First-principles data

substitutional Sb on the Zr site in amorphous Zr61Ni39, site-averaged; r2SCAN (remark: this method missed its lab check; a learned potential made the glass; only 1 site gave a value; sites were chosen for an easy hop of the host's atom); vacancy-hop activation energy relative to Zr self-diffusion (migration barrier difference minus binding energy): 0.12 eV